Computed values

When the RuF5···CH3CH2OH precursor complex on the gas-phase protolysis pathway to Ru(CH3CH2O)F4 + HF (quartet) is calculated with r²SCAN-D4//ωB97X-D3(BJ) (remark: not checked against measurements), the relative enthalpy at 298 K (vs. separated reactants) is -169.8 kJ/mol.
When the ligand transfer F* + GeCl4 → Cl* + GeFCl3, which hands Cl to a top Ga atom (originally bonded to 5 F) on GaF$_3$(01$\bar{1}$2) (5-fold-coordinated site) (2.01 nm² cell) is calculated with rev-vdW-DF2//r²SCAN+rVV10 (remark: not checked against measurements; the ligand ends on another atom), the reaction energy from the deepest bound state found to the separated products is 0.98 eV.